Computed values

## GaCu2CaF8 in C2/m
r2SCAN+U results
formation energy: -2.67 eV atom⁻¹

## TaZrS4 in P2/m
r2SCAN+rVV10 results
formation energy: -1.46 eV atom⁻¹

## Ir3RhSr2As4 in P-4m2
r²SCAN results
formation energy: -0.72 eV atom⁻¹

## Sc2CrIrO8 in Cmmm
r²SCAN results
formation energy: -2.31 eV atom⁻¹

## CuCs4Sb2Cl12 layered double perovskite
r2SCAN+U+rVV10 results
formation energy: -1.60 eV atom⁻¹

## AuNiSb4 in P2_1/c
r²SCAN results
formation energy: -0.12 eV atom⁻¹

## AuPt3Ba4 in Pmm2
r²SCAN results
formation energy: -0.84 eV atom⁻¹

## RaSiN2 in Cmce
r²SCAN results
formation energy: -1.26 eV atom⁻¹

## SnCa4S5 in I4/mmm
r²SCAN results
formation energy: -2.04 eV atom⁻¹

## GdScZn4 in P6/mmm
r²SCAN results
formation energy: -0.42 eV atom⁻¹

## Mg6LaSi2 in P4/mmm
r²SCAN results
formation energy: -0.28 eV atom⁻¹

## LaSrBa2O4 in P2/m
r²SCAN results
formation energy: -2.90 eV atom⁻¹